With hybrid DFT (HSE06), we obtain for the arsenic-aluminum pair (As_Si–Al_Si) in α-quartz silicon(IV) oxide (space group P3221, trigonal) (charge +1, spin 1/2, about C1 symmetry, nucleus: As with 4 O at 1.65 to 1.68 Å, part of the defect, 4.05 Å from the atom with the most spin) (remark: HSE06, which gave the structure, may spread the hole too far; the isotropic part lacks core polarization; in a test radical the isotropic part was over 25% off the all-electron value) an A_iso(⁷⁵As) of -1.31 MHz and an axial component T of the As-75 hyperfine tensor (A∥ = a_iso + 2T) of 0.16 MHz.

Calculations on HfH2Cl2⁻(g) → HfHCl2⁻(g) + H(g) with ωB97M-V//ωB97X-D3(BJ) (remark: not checked against measurements) yield a 0 K dissociation energy of 3.17 eV.

Calculations on the reaction O-H* + Ru(tmm)(CO)3 → O-Ru(CO)3(tmm·H)* (Ru(tmm)(CO)3 = tricarbonyl(trimethylenemethane)ruthenium) at a full inhibitor layer of ethanol (bound by EtOH + OH* → C2H5O* + H2O; 5.6 per nm²), less one molecule per cell, on Cu2O(100) with 5.6 bridging OH per nm² (a model of copper's native oxide) (1.43 nm² cell, gas at 10 Pa) with transition-state theory on HSE06-D3(BJ)//r²SCAN+rVV10 (remark: not checked against measurements; the product can fall back, so it assumes a further step that takes 1 s; with estimated vibrations) yield a base-10 logarithm of the per-site net rate in s⁻¹ at 150 °C, assuming no competing reactions of -27.3, a base-10 logarithm of the per-site net rate in s⁻¹ at 250 °C, assuming no competing reactions of -24.7 and a base-10 logarithm of the per-site net rate in s⁻¹ at 350 °C, assuming no competing reactions of -22.9.

With DFT-LDA, we obtain for tetragonal (P42/nmc) Hf0.5Zr0.5O2 with Sr on 6.25% of the cation sites and compensating vacancies on 3.12% of the O sites (clamped to the polar phase's (001) plane at -2% biaxial strain, in its own lowest orientation, one quasi-random Hf15Zr15Sr2O62 cell) (remark: not checked against measurements; the tetragonal cell is distorted, and is tetragonal only on average) an average high-frequency dielectric constant ε∞ of 5.23.

With r²SCAN + transition-state theory with r²SCAN vibrations, we obtain for the Si vacancy on the Si termination of C54-phase TiSi2(111) (ideal cut, with a the shortest axis and c the longest) (remark: this method missed its lab check on pure metals' adatoms; another, rearranged cut of this plane is lower; the path runs obliquely to this direction) a log10[Dd (cm²/s)] along [-110] at T = 300 °C of -14.3, a common logarithm of the surface mass-transport product δD (cm³/s) for diffusion along [-110] in stoichiometric material at 100 °C of -36.3, a common logarithm of the surface mass-transport product δD (cm³/s) for diffusion along [-110] in stoichiometric material at 300 °C of -27.6 and a common logarithm of the surface mass-transport product δD (cm³/s) for diffusion along [-110] in stoichiometric material at 400 °C of -25.2.

Calculations on lithium on the magnesium site in periclase (magnesium monoxide) (in its lowest form at each charge) with hybrid DFT (HSE06) (remark: the supercell may bias an open shell's anisotropy; it may have changed its form; not checked against measurements) yield a defect level (+1/0) above Ev with +2% biaxial strain in the (001) plane, in the energetically preferred orientation of 0.063 eV.

With HSE06-D3(BJ)//r²SCAN+rVV10, we obtain for the reaction Y* + F* + HCl(g) → YCl* + HF(g) at a top Y atom (originally bonded to 3 O and 3 F) on fluorinated Y2O3(111) surface of the bixbyite phase at a F coverage of 3.1 nm⁻² (1.94 nm² cell) (remark: not checked against measurements) a reaction energy of ligand uptake of -0.17 eV.

Calculations on the reaction iPr-dad* → CH3CH(CH3)NCHCH* + CH3CH(CH3)N* on Si-terminated NiSi2(111) (iPr-dad: 1,4-diisopropyl-1,4-diazabutadiene) with RPBE//rev-vdW-DF2 yield an activation energy from the adsorbed reactant of 1.61 eV and an apparent activation energy relative to the gas-phase reactant of 0.72 eV.